According to GGA-PBEsol, orthorhombic HfTi₂ZrO₈ in Pmm2, #25 (+1.8% [010]/[001] shear strain) has an average nearest-neighbor distance of 1.980 Å, a shortest Hf–X distance (X in the first shell) of 2.010 Å and a maximum distance from Hf to its first-shell neighbors of 2.141 Å.

According to SevenNet-0 (machine-learned potential), monoclinic LaTaFe₄Si₄ in C2/m, #12 (remark: without LO-TO splitting) has a highest-frequency Γ mode without LO–TO splitting of 473 cm-1.

According to MACE-MPA-0+D3(BJ) (machine-learned potential), cubic Zn₂Ta₂O₇ in Fd3̄m, #227 (remark: without LO-TO splitting) has a highest-frequency Γ mode without LO–TO splitting of 952 cm-1.

At the GGA-PBEsol level, tetragonal BaPbSn₂Se₆ in P4/mmm, #123 shows a unit cell dimension a of 5.211 Å, a c lattice constant of 10.60 Å, a density of 6.095 g/cm^3 and an average nearest-neighbor distance of 2.824 Å.

According to revPBE, monoclinic Nb₅C₂N₃ in C2/m, #12 has a theoretical Eg of 0.00 eV.

At the GGA-PBEsol level, tetragonal ZrHfO₄ in P4̄m2, #115 shows an arithmetic mean of the Voigt and Reuss shear moduli of 70.04 GPa, a Young's modulus (Voigt–Reuss–Hill average) of 187.7 GPa, an elastic stiffness constant C11 of 379.3 GPa, an elastic stiffness constant C12 of 232.1 GPa and an elastic stiffness constant C13 of 68.97 GPa.

According to DFT-LDA, monoclinic YSc₂Al₃N₆ in C2/m, #12 has a me* of 0.35 m_e.

At the SevenNet-0 (machine-learned potential) level, tetragonal SrNi₂Ge₂ in I4/mmm, #139 shows a volume per atom of 18.1 A^3/atom.

According to PBE+D3(BJ), 2H-SnS2 in P-3m1 (+1% uniaxial strain along [1-100], other dimensions held) has an average nearest-neighbor distance of 2.584 Å, a shortest Sn–X distance (X in the first shell) of 2.584 Å and a maximum distance from Sn to its first-shell neighbors of 2.596 Å.

At the GGA-PBEsol level, KSnF3 in Pm-3m shows a B0 of 47 GPa.

At the GGA-PBEsol level, rhombohedral Sn₃Ge₃N₈ in R3̄m, #166 (under biaxial strain of +1.5% in the (0001) plane) shows a volume per atom of 11.9 A^3/atom.

According to GLLB-SC, orthorhombic GeSi₃O₈ in Cmmm, #65 (under biaxial strain of +2.4% in the (001) plane) has a me* of 0.45 m_e.